DFT results

## HgTe3Zn2 (space group Cc)
r2SCAN+rVV10 results
vibrational free energy F_vib at T = 50 K: 19 meV atom⁻¹
vibrational free energy F_vib at T = 100 K: 11 meV atom⁻¹
vibrational free energy F_vib at T = 200 K: -18 meV atom⁻¹
vibrational free energy F_vib at T = 298 K: -59 meV atom⁻¹
vibrational free energy F_vib at T = 600 K: -230 meV atom⁻¹
vibrational free energy F_vib at T = 1000 K: -516 meV atom⁻¹

## alpha-N2SZr2
r²SCAN results
frequency of the strongest IR mode: 491 cm⁻¹
I_IR of the strongest band: 5481 km/mol
total infrared absorption intensity: 8447 km/mol
highest LO frequency of the IR-active modes: 690 cm⁻¹